Calculated properties

Within r²SCAN+rVV10, CaNa$_{2}$S$_{2}$ (space group P$\bar{3}$m1) is found to have an average electron effective mass of 0.31 m_e.
GaSi$_{2}$HS (space group P3m1) was studied in r²SCAN+rVV10, where its average electron effective mass equals 0.25 m_e.